First-principles data

Calculations on a Zn atom (bonded to 4 O; 3.46 Å from the defect) at an O vacancy (charge +2; the missing O was bonded to 1 Ga and 2 Zn; nearest metals Zn at 1.8 Å, Ga at 1.9 Å, Zn at 2.2 Å, Ga at 3.1 Å and Zn at 3.4 Å) in amorphous Ga-Zn oxide (Ga:Zn = 1:2) with r2SCAN (remark: such values missed their lab check; a learned potential made the glass; includes a lasting rearrangement of the glass; the sign means little, as η is near 1) yield a ⁶⁷Zn C_Q of -13.6 MHz and a quadrupolar asymmetry of 0.98.
Calculations on a Zn atom (with a share of the trapped electrons; neighbours O at 1.85, 1.85 and 1.99 Å; nearest metal Ga at 2.83 Å; 2.65 Å from the defect) at an O vacancy (charge 0; the missing O was bonded to 4 Zn; nearest metals Zn at 1.6 Å, Zn at 1.8 Å, Zn at 1.9 Å, Zn at 2.6 Å and Ga at 3.5 Å) in a-In–Ga–Zn–O with cation ratio In:Ga:Zn = 1:3:6 with r2SCAN (remark: such values missed their lab check; a learned potential made the glass) yield a ⁶⁷Zn C_Q of 49.1 MHz and a quadrupolar asymmetry of 0.83.
Calculations on a Zn atom (bonded to 4 O; 3.00 Å from the defect) at interstitial H (charge -1; as H on metal; nearest metals Zn at 1.6 Å, Zn at 1.9 Å, Zn at 2.1 Å, Zn at 3.0 Å and Zn at 3.1 Å) in amorphous In-Zn mixed oxide with a molar In-to-Zn ratio of 1:5 with LAK on r2SCAN geometries (remark: such values missed their lab check; a learned potential made the glass; usually not the lowest form at this charge; the sign means little, as η is near 1) yield a ⁶⁷Zn C_Q of -11.5 MHz.
Calculations on a Zn atom (bonded to 4 O; 3.60 Å from the defect) at an O vacancy holding one H (charge +1; as H on metal; the missing O was bonded to 1 Ga and 2 Zn; nearest metals Zn at 1.7 Å, Zn at 1.8 Å, Ga at 2.9 Å, Zn at 3.0 Å and Zn at 3.5 Å) in amorphous Ga-Zn mixed oxide with a molar Ga-to-Zn ratio of 1:5 with HSE06 on r2SCAN geometries (remark: such values missed their lab check; a learned potential made the glass) yield a ⁶⁷Zn C_Q of 22.2 MHz.
Calculations on a Zn atom (with a share of the trapped electrons; neighbours O at 1.90 and 2.05 Å; nearest metal Zn at 2.45 Å; 1.75 Å from the defect) at an O vacancy (charge 0; the missing O was bonded to 1 In and 3 Zn; nearest metals Zn at 1.8 Å, Zn at 1.9 Å, In at 2.2 Å, Zn at 2.8 Å and Zn at 3.4 Å) in amorphous In-Zn mixed oxide with a molar In-to-Zn ratio of 1:3 with r2SCAN (remark: such values missed their lab check; a learned potential made the glass) yield a ⁶⁷Zn C_Q of 39.8 MHz and a quadrupolar asymmetry of 0.69.
Calculations on a Zn atom (bonded to 4 O; 3.80 Å from the defect) at an O vacancy holding one H (charge -1; as H on metal; the missing O was bonded to 4 In; nearest metals In at 2.0 Å, In at 2.2 Å, In at 2.3 Å, In at 2.6 Å and Zn at 3.5 Å) in amorphous In-Zn mixed oxide with a molar In-to-Zn ratio of 2:1 with HSE06 on r2SCAN geometries (remark: such values missed their lab check; a learned potential made the glass; it may ionize in a larger cell; metals trap two of the electrons, and in HSE06 such forms are almost never as stable as charge +1) yield a ⁶⁷Zn C_Q of 19.8 MHz.
With LAK on r2SCAN geometries, we obtain for a Zn atom (with a share of the trapped electrons; neighbours O at 1.94, 1.95 and 2.00 Å; nearest metal In at 2.61 Å; 3.31 Å from the defect) at interstitial H (charge -1; as a hydroxyl; nearest metals In at 2.5 Å, In at 2.6 Å, In at 2.8 Å, In at 2.9 Å and In at 3.3 Å) in amorphous In-Zn mixed oxide with a molar In-to-Zn ratio of 1:2 (remark: such values missed their lab check; a learned potential made the glass; metals trap two of the electrons, and in HSE06 such forms are almost never as stable as charge +1; includes a lasting rearrangement of the glass) a ⁶⁷Zn C_Q of 11.3 MHz and a quadrupolar asymmetry of 0.43.
Calculations on a Zn atom (bonded to 4 O at 1.90 to 2.06 Å) (the 3rd highest in coupling of 3 such) in amorphous In-Zn mixed oxide with a molar In-to-Zn ratio of 1:1 (defect-free quenched configuration #6) with HSE06 on r2SCAN geometries (remark: such values missed their lab check; a learned potential made the glass) yield a ⁶⁷Zn C_Q of 24.1 MHz.
Calculations on a Zn atom (bonded to 5 O; 3.45 Å from the defect) at an O vacancy (charge +2; the missing O was bonded to 2 In and 1 Zn; nearest metals Zn at 2.3 Å, In at 2.3 Å, In at 2.8 Å, In at 3.1 Å and In at 3.2 Å) in a-In–Ga–Zn–O with cation ratio In:Ga:Zn = 2:1:3 with HSE06 on r2SCAN geometries (remark: such values missed their lab check; a learned potential made the glass) yield a ⁶⁷Zn C_Q of -8.8 MHz.